Simulation summary

a 2-atom Ni cluster on bare NiSi(010), in the setting Pnma, whose b is the shortest axis (lowest form found, including any reaction with the surface) was studied in r2SCAN+rVV10 (remark: may include a change of the surface itself; it reacts with the surface, and a lower structure may well be missing; the thin slab distorts; the surface is metastable, as it has a lower form), where its shortest Ni-Ni distance in the cluster equals 2.89 Å, its closest contact with a surface Si atom equals 2.20 Å, its sum of the Bader charges of the cluster atoms equals -0.69 e, its Σm_Hirshfeld over the cluster atoms (spin only) equals 0.0 μB and its binding energy of the cluster to the surface, relative to the free cluster in the same frozen geometry (positive if bound) equals 9.48 eV.

dissociative electron attachment to gas-phase ZrHF2 yielding F⁻ and ZrHF was studied in PBE0-D3(BJ)//ωB97X-D3(BJ) (remark: not checked against measurements), where its thermochemical onset at 0 K equals 3.54 eV.

Within rev-vdW-DF2, a pseudomorphic Zn film on Pd(100) (remark: the same calculation in r2SCAN+rVV10 missed its lab check on wetting) is found to have an energy per atom to add ML 1, referenced to strain-free bulk metal (negative if wetting) of -1.06 eV, an energy cost per atom of growing monolayer 2 from strain-free bulk metal of 0.03 eV, an energy cost per atom of growing monolayer 3 from strain-free bulk metal of 0.06 eV, an areal energy cost of depositing the first monolayer from the bulk metal (negative if favorable) of -2.21 J m-2, a binding energy per atom of the first monolayer relative to free atoms (positive = bound) of 2.16 eV and an energy cost per atom of placing the first monolayer in the second layer, with the substrate's top layer above it of -0.27 eV.

Within PBEsol ΔSCF on HSE06 geometries, an O atom (bonded to 3 Al at 1.78 to 1.84 Å; 3.4 Å from the defect's centre; 4.6 Å into the amorphous Al2O3 from the interface) at an O vacancy (charge +2; 5.2 Å into the amorphous Al2O3 from the interface) in a stack of amorphous Al2O3 with an amorphous ZrO2 overlayer (remark: atoms' shifts narrowly missed their lab check; one small model of the interface; includes a wider rearrangement of the stack) is found to have an O 1s BE shift vs. the same atom without the defect of 1.64 eV, an initial-state term of ΔEB(O 1s) relative to the same atom in the defect-free model of 1.39 eV and a final-state term of ΔEB(O 1s) relative to the same atom in the defect-free model of 0.25 eV.

a single La interstitial in amorphous SiOₓ, x = 1.5 (energetically preferred site of each cell, arithmetic mean over cells) was studied in HSE06 on r2SCAN geometries (remark: not checked against measurements; the glass is a bond-switching model), where its transition level (3+/+) above Ev equals 0.76 eV and its donor level (+/0) above Ev equals 2.79 eV.

Within HSE06 on r2SCAN geometries, an O atom (bonded to 3 In at 2.05 to 2.16 Å) in amorphous indium gallium zinc oxide with an atomic ratio of In:Ga:Zn = 10:1:1 (quenched, defect-free, sample ID 4) (remark: such values missed their lab check; a learned potential made the glass) is found to have a C_Q(¹⁷O) of 4.91 MHz.

Within optB88-vdW//rev-vdW-DF2, monoclinic molybdenum dioxydichloride (Cc) (remark: not checked against measurements; has imaginary modes) is found to have an E_f (from solid Mo and O₂ gas and Cl₂ gas) of -1.68 eV atom⁻¹.

Within RPBE, a 4-atom Al cluster on W(110) (unreacted with the surface) (remark: the same calculation in r2SCAN+rVV10 missed its lab check) is found to have an energy of the heaped or upright form less the flat-lying form of 1.30 eV.

The reaction BuCCH → C6H9* + H* (by C-H scission, opening one of the surface's Si-O bonds; BuCCH = 1-hexyne) on SiOCH, modeled as methylated amorphous SiO2 with 2.8 Si-CH3 and 1.4 OH per nm² (A = 1.45 nm², P = 10 Pa) was studied in transition-state theory on r2SCAN+rVV10 (remark: this method missed its lab check on sticking probabilities; one patch of a glass that a learned potential made; the product can fall back, so it assumes a further step that takes 1 s; the slab may have a lower form; with estimated vibrations), where its log10 of the net rate per site in s⁻¹ at 150 °C, ignoring competing reactions equals -20.2, its log10 of the net rate per site in s⁻¹ at 250 °C, ignoring competing reactions equals -16.6, its log10 of the net rate per site in s⁻¹ at 350 °C, ignoring competing reactions equals -14.1 and its log10 of the net rate per site in s⁻¹ at 450 °C, ignoring competing reactions equals -12.9.

Within HSE06, the Be interstitial in diamond cubic silicon (Fd-3m) (net spin moment: 0 μB for charge +2, 1 μB for charge +1) (remark: such values missed their lab check) is found to have a reorganisation energy λ for q = +2, starting at the q = +1 equilibrium geometry of 0.12 eV and a reorganisation energy λ for q = +1, starting at the q = +2 equilibrium geometry of 0.03 eV.

The C interstitial in cubic elemental silver (Fm-3m) was studied in PBEsol + defect scattering theory, where its residual resistivity per atomic percent in the dilute limit equals 9.71 μΩ cm per at.%.

Within r2SCAN ΔSCF on HSE06 geometries, an Al atom (bonded to 4 O at 1.74 to 1.86 Å; 2.3 Å from the defect's centre; 4.1 Å into the amorphous Al2O3 from the interface at the N face (000-1) of Al0.25Ga0.75N) at an O vacancy (charge 0; 3.2 Å into the amorphous Al2O3 from the interface at the N face (000-1) of Al0.25Ga0.75N) in a stack of (0001) Al0.25Ga0.75N capped with Al2O3 (remark: atoms' shifts narrowly missed their lab check; one small model of the interface; the glass has partly ordered; the frozen core made Al's shifts 12% off in test molecules; includes this model's interface dipole) is found to have an Al 2p XPS chemical shift relative to the average binding energy inside defect-free Al0.25Ga0.75N of 1.01 eV.

Within scalar-relativistic r2SCAN, a single gas-phase pair of neutral Rh and Te atoms (lab energies for Te on stationary Rh, classical scattering off the repulsive wall of the lowest electronic state found) (remark: not checked against measurements) is found to have a −(1/N)(dE/dx)_n at E = 224 eV of 589 eV Å², a −(1/N)(dE/dx)_n at E = 672 eV of 1160 eV Å², a −(1/N)(dE/dx)_n at E = 2240 eV of 2170 eV Å² and a −(1/N)(dE/dx)_n at E = 6720 eV of 3550 eV Å².

a free-standing (111) film of 5 cation layers cut from polar orthorhombic (Pca21) Hf0.5Zr0.5O2 (polar axis c, Hf and Zr in alternate planes, bare) was studied in one-shot HSE06 on r2SCAN+rVV10 orbitals and geometries (remark: not checked against measurements; includes the effect of the field from its faces' net charge), where its slab energy in excess of the bulk crystal divided by the total area of both surfaces equals 1.295 J m-2 and its energy difference E − Em (m: bulk monoclinic P21/c phase) equals 433.1 meV per cation.

the third intermediate in the aqueous cleavage of the Si-O bond of Si(OH)2F-OSiH3 (a cluster model of SiO2) by acid hydrolysis with H3O⁺ (4 further explicit waters, etchant at 1 mol/L, associative path; at this point: adduct) was studied in ωB97M-V/SMD//B3LYP-D4, where its Wiberg index of the scissile Si–O bond to the leaving group equals 0.37, its central Si atomic charge (IAO) equals 1.93 e and its IAO charge on the leaving O equals -0.83 e.

Within LAK ΔSCF on r2SCAN geometries, an O atom (neighbours Ga at 1.83 Å (which has 4 O), Ga at 1.87 Å (4 O), In at 2.16 Å (5 O); 2.41 Å from the defect) at an O vacancy (charge +2; the missing O was bonded to 3 In and 1 Ga; nearest metals In at 2.2 Å, In at 2.3 Å, Ga at 2.3 Å, In at 2.7 Å and In at 3.4 Å) in amorphous InGaZnO4 (cooled at 270 K/ps) (remark: not checked against measurements; a learned potential made the glass; the structure isn't a minimum in HSE06; without the cell's charged background, about 0.2 eV higher per unit of positive charge) is found to have an O 1s core-level shift (CLS) from the mean O binding energy in the pristine film of 1.40 eV.